Computed values

## GaRh$_3$Ge$_2$ in P6/mmm
MACE-MPA-0 (machine-learned potential) results
ΔH$_f$: -0.45 eV atom⁻¹

## Ni$_3$Pt$_4$Cu in I4/mmm
AM05 results
remark: doubtful: it includes the strain energy of another functional's geometry
ΔH$_f$: -0.08 eV atom⁻¹